Calculated properties

compound	symmetry	case	method	result
lanthanum cobalt iridium germanide (LaCoIrGe$_{2}$)	I-4m2	(100) surface, 8.2 Å thick layer	PET-OMat-S (machine-learned potential)	specific surface energy 1.29 J/m2
Ta6AlGe	Pm-3	Si substituting for Al, 1 in 4	DFT-r2SCAN	DOS within ~0.4 eV of E$_{F}$ 0.960 states/eV per atom